At the harmonic transition-state theory on RPBE//rev-vdW-DF2 level, the reaction SiI3OCH(CH3)2* → SiI2OCH(CH3)2* + I* on Si/Ti-terminated Ti5Si3(0001) (remark: the program warned about an electronic state; it probably has a faster way to split) shows a log10 of the backward rate constant in s⁻¹ (300 °C, per site at unit coverages) of -7.9 and a log10 of the reaction probability per collision from the gas (300 °C) of 0.0.
At the harmonic transition-state theory on rev-vdW-DF2 level, the splitting of surface-bound SiH3CH3 into adsorbed SiH2CH3 and one hydrogen adatom on the silicon-terminated (112) face of tetragonal WSi2 precovered with 8.0 chlorine atoms per square nanometer (slab area 1.24 × 10⁻¹⁴ cm² per cell) (remark: this method missed its lab check on clean surfaces' barriers; the surface itself rearranges; the layer rearranges into a higher form than its reference, and a lower one may exist; the layer rearranges into a lower form than its reference; the layer has a lower arrangement that the search missed; counts from the reactant's rearranged layer; the top may be too high, as its layer is in a higher form than the reactant's; may include a further rebuilding of the surface) shows a log10 of the backward rate constant in s⁻¹ (300 °C, per site at unit coverages) of -1.0.
According to harmonic transition-state theory on RPBE//rev-vdW-DF2, the reaction Ir(EtCp)(chd)* → Ir(cyclo[C(CH2CH2)CHCHCHCH])(chd)* + H* on Ir(100) (chd: 1,3-cyclohexadiene) (remark: an adsorbate's ring lies on the surface, and has nearly left its metal) has a log10 of the backward rate constant in s⁻¹ (300 °C, per site at unit coverages) of -15.9.
At the harmonic transition-state theory on RPBE//rev-vdW-DF2 level, the surface reaction SiH3Cl* → SiH3* + Cl* on silicon-terminated NiSi2(111) precovered with 5.2 CH2CHCH2/nm² (slab area 1.15 × 10⁻¹⁴ cm² per cell) (remark: the surface itself rearranges; the layer has a lower arrangement that the search missed; the layer rearranges into a higher form than its reference, and a lower one may exist; the search may have missed a lower arrangement of the layer; only an estimate, as no saddle converged) shows a log10 of the backward rate constant in s⁻¹ (300 °C, per site at unit coverages) of -8.8.